First-principles data

r2SCAN gives the Pd-Sn-Pb compound Pd8SnPb3 (space group #6) (remark: doubtful: it includes the strain energy of another functional's geometry) an energy of mixing from Pd2Sn and Pd2Pb in the Pnma structure of 4.994 meV/atom.

PBEsol predicts that hafnium zirconium nitride (HfZr3N4) (space group #123) has a bulk modulus of 273 GPa.

PBEsol gives the (010) surface of Sr2ZnNBi (space group P21/m) (6.3 Å film) a surface energy of 0.77 J/m².

HSE06 gives a neutral Se vacancy (site 7 of 7) in a sheet of Hf2Ti2Se7Te (36-atom cell) a work function of 5.00 eV.